{"formula": "Ca2Rh4InSb3", "sg": "C222", "case": "Pb substituting for Sb (4-fold site), 1 in 9", "xc": "r2SCAN meta-GGA", "density of states within about 0.4 eV of the Fermi level [states/eV per atom]": 0.574}
{"formula": "CdI2-type VBr2", "xc": "HSE06+D3", "remark": "not the ground state", "lattice constant a [Å]": 3.822, "lattice constant c [Å]": 6.302, "density [g/cm³]": 4.389, "mean distance to the nearest neighbour [Å]": 2.645, "mean spacing of the layers [Å]": 6.302, "lab value": "a = 3.768, c = 6.18 Å (CdI2 type), density = 4.52 g/cm³ (298 K)"}
{"formula": "CaBiO2I", "sg": "Cmcm", "case": "(110) surface, 20.9 Å film", "xc": "HSE06 hybrid DFT", "mean distance to the nearest neighbour [Å]": 2.454, "distance between the film's outermost nuclei [Å]": 20.02, "shortest distance between two atoms [Å]": 2.141}
{"formula": "KAgSe", "sg": "P4/nmm", "case": "(100) surface plane, 13.3 Å film", "xc": "HSEsol", "electron affinity [eV]": 2.78}
{"formula": "Nb2Mo3Se10", "case": "W substituting for Nb (site 2 of 2) in a sheet, 1 in 4", "xc": "DFT (PBEsol)", "work function [eV]": 5.40}
{"formula": "Ag2ZnF5", "sg": "Cmcm", "case": "(001) surface, 10.6 Å film", "xc": "SevenNet-l3i5 (machine-learned potential)", "surface energy [J/m2]": 0.14}
{"formula": "Ti5WRu6", "case": "(001)-oriented film, about 13 Å thick ({110} on the underlying cubic axes), with Ir for the outermost Ru", "xc": "optB88-vdW", "calculated band gap [eV]": 0.00}
{"formula": "wurtzite CdSe", "sg": "P63mc", "case": "V substituting for Cd, 1 in 18", "xc": "DD-RSH-CAM", "net spin moment of the cell [μB]": 3, "largest spin moment on one atom [μB]": 2.083}
{"formula": "Lu2SnCl2", "sg": "P-3m1", "xc": "r2SCAN+D3(BJ)", "density of states within about 0.2 eV of the Fermi level [states/eV per atom]": 0.156}
{"formula": "K4Ta3BiO12", "sg": "Im-3m", "case": "neutral Ta vacancy, 40-atom cell", "xc": "DFT (PBEsol)", "remark": "doubtful: the moment doesn't fit the electron count, so bands are partly filled on this k-mesh", "net spin moment of the cell [μB]": 4.777, "largest spin moment on one atom [μB]": 0.578}
{"formula": "AgIn2AsSe2", "sg": "I-4m2", "case": "(100) surface plane, 8.5 Å film", "xc": "r2SCAN+D3(BJ)-ATM", "electron affinity [eV]": 4.65}
{"formula": "Mg2VO4", "sg": "Fd-3m", "case": "Cr substituting for V, 1 in 4", "xc": "DFT (PBEsol)", "lattice constant a [Å]": 8.319, "mean distance from the doped site to its 4 nearest neighbours [Å]": 1.810, "change in volume per atom [%]": -0.295}
{"formula": "LaTa4O12", "sg": "Im-3m", "xc": "HISS", "density of states within about 0.4 eV of the Fermi level [states/eV per atom]": 0.268}
{"formula": "magnetite (Fe3O4)", "sg": "Fd-3m", "case": "Pb substituting for Fe (4-fold site), 4.17% Pb", "xc": "OFR2", "density of states within about 0.4 eV of the Fermi level [states/eV per atom]": 0.724, "spin polarisation near the Fermi level [%]": -55.84, "net spin moment of the cell [μB]": 107.4, "largest spin moment on one atom [μB]": 3.944}
{"formula": "Ca3MoO6", "sg": "R-3", "xc": "mTASK", "mean electron effective mass [m_e]": 2.59}
{"formula": "Rh2Pt4In5Sn3", "sg": "Pm", "xc": "r2SCAN meta-GGA", "formation energy [eV/atom]": -0.47}